Calculated properties

formula & case & functional & d(Al–N) at the TS (bond formed) [Å] & R(Al-C) in the transition-state geometry, bond broken [Å] & lower bound on the imaginary mode frequency at the first-order saddle point [cm^-1] \\
\hline
AlN(10$\bar{1}$0) with full NH$_{2}$ coverage of the surface Al sites and full H coverage of the surface N sites (one per site) & reaction N-AlMe2* + NH2 → N-AlMe(NH2)* + Me (ligand's substitution by a radical; following N-H* + AlMe3 → N-AlMe2* + CH4; the grafted Al is bonded to one N and one NH2 of the surface), surface supercell of 0.93 nm² & r2SCAN+rVV10 & 1.90 & 2.81 & 194 \\